First-principles data

Compound & Space group & Functional & Mean interatomic distance between potassium and its 8 nearest neighbouring atoms [Å] \\
\hline
orthorhombic Pb$_2$KCsBr$_6$ & Amm2, no. 38 & PBEsol & 3.795 \\